Calculated properties

[DFT-PBE] silver fluoride (AgF4) (R-3m, No. 166): magnetic moment = 0.05 μB per atom